Computed values

According to DFT (PBE), orthorhombic InAl₂PAs₂ (space group Imm2, orthorhombic) (+2.4% equibiaxial strain in (010)) has an energy relative to the unstrained cell of 11.46 meV/atom and a mean in-plane stress, positive in tension of 3.075 GPa.

According to MEAM (force field), monoclinic MnFeNi (space group Cm, monoclinic) (uniaxial [010] strain of -1.5%) has an energy relative to the unstrained cell of 1.495 meV/atom and a uniaxial stress, positive in tension of -2.793 GPa.

At the DFT (PBEsol) level, a two-dimensional crystal of GeBiSbSe₄ (in-plane εxx = εyy = -1.2%) shows an energy relative to the unstrained cell of 2.070 meV/atom and a mean in-plane stress, positive in tension of -1.417 N/m.

According to PET-OMat-S+D3(BJ) (machine-learned potential), rhombohedral ScInN₂ (space group R3̄m, rhombohedral) (+1.6% biaxial strain in (0001), no Poisson relaxation) has an energy relative to the unstrained cell of 8.462 meV/atom and a mean in-plane stress, positive in tension of 6.926 GPa.

At the DFT (PBEsol) level, γ-SnF2 (space group P41212) (+1% biaxial strain in the (001) plane) shows an energy relative to the unstrained cell of -0.034 meV/atom and a mean in-plane stress, positive in tension of 0.402 GPa.

At the DFT (PBEsol) level, rhombohedral calcium nitride bromide (space group R3̄m, rhombohedral) (+1.5% equibiaxial strain in (0001)) shows an energy relative to the unstrained cell of 4.022 meV/atom and a mean in-plane stress, positive in tension of 2.124 GPa.

At the SevenNet-0 (machine-learned potential) level, Ti2CoPtSi2 (space group P21/m) (+2.4% uniaxial strain along [100]) shows an energy relative to the unstrained cell of 2.573 meV/atom and a uniaxial stress, positive in tension of 2.341 GPa.

According to DFT (PBEsol), monoclinic PbCdS₂O₆ (space group Pm, monoclinic) (uniaxial [001] strain of +3%) has an energy relative to the unstrained cell of 1.092 meV/atom and a uniaxial stress, positive in tension of 1.000 GPa.

At the DFT (PBEsol) level, rhombohedral aluminum hydride (space group R3̄c, rhombohedral) (-2.25% equibiaxial strain in (101̄0)) shows an energy relative to the unstrained cell of 3.529 meV/atom and a mean in-plane stress, positive in tension of -2.920 GPa.

At the PET-MAD-S 1.6 (machine-learned potential) level, Cd2SeTe (space group P-4m2) (+2% biaxial strain in the (001) plane) shows an energy relative to the unstrained cell of 2.581 meV/atom and a mean in-plane stress, positive in tension of 0.659 GPa.

At the SevenNet-0 (machine-learned potential) level, orthorhombic niobium pentoxide (space group Cmmm, orthorhombic) (+1.6% [100] uniaxial strain, lateral dimensions fixed) shows an energy relative to the unstrained cell of 3.340 meV/atom and a uniaxial stress, positive in tension of 4.578 GPa.

According to PET-OMat-S (machine-learned potential), rhombohedral Ti₄MoN₅ (space group R3̄m, rhombohedral) (-1% equibiaxial strain in (0001)) has an energy relative to the unstrained cell of 2.406 meV/atom and a mean in-plane stress, positive in tension of -4.030 GPa.

At the rev-vdW-DF2 level, monoclinic Sb₄Se₃Te₃ (space group C2/m, monoclinic) (under +4.5% shear between [010] and [100]) shows an energy relative to the unstrained cell of 4.039 meV/atom and a shear stress of 0.930 GPa.

At the DFT-LDA level, hexagonal Cs₃AgO (space group P6₃/mmc, hexagonal) (-1% equibiaxial strain in (101̄0)) shows an energy relative to the unstrained cell of 0.717 meV/atom and a mean in-plane stress, positive in tension of -0.330 GPa.

At the DFT (PBE) level, orthorhombic TiSi₂O₆ (space group C222, orthorhombic) (+2% equibiaxial strain in (001)) shows an energy relative to the unstrained cell of 4.150 meV/atom and a mean in-plane stress, positive in tension of 2.206 GPa.

At the MACE-MPA-0 (machine-learned potential) level, Pb2LaNbO6 (space group C2/m) (+0.5% biaxial strain in the (010) plane) shows an energy relative to the unstrained cell of 0.400 meV/atom and a mean in-plane stress, positive in tension of 0.804 GPa.